First-principles data

We ran r2SCAN meta-GGA on monoclinic GaAl3Sb2As2 [Pm] (+2% uniaxial strain along [010]) and found that its E_strained − E_unstrained is 3.105 meV atom⁻¹ and its σ_uniaxial (tensile > 0) is 1.910 GPa.
When orthorhombic Zr3N2O3 [Cmc21] (+2.25% biaxial strain in the (001) plane, other dimensions held) is calculated with MACE-MPA-0 (machine-learned potential), the E_strained − E_unstrained is 17.54 meV atom⁻¹ and the mean in-plane normal stress in the tension-positive convention is 7.981 GPa.
When trigonal Ga2NP [P3m1] (-1.5% biaxial strain in the (0001) plane) is calculated with PET-OMAD-S (machine-learned potential), the E_strained − E_unstrained is 4.766 meV atom⁻¹ and the mean in-plane normal stress in the tension-positive convention is -3.306 GPa.
When trigonal Y2O2Se [P-3m1] (-1% uniaxial strain along [0001]) is calculated with SevenNet-l3i5 (machine-learned potential), the E_strained − E_unstrained is 0.757 meV atom⁻¹ and the σ_uniaxial (tensile > 0) is -1.371 GPa.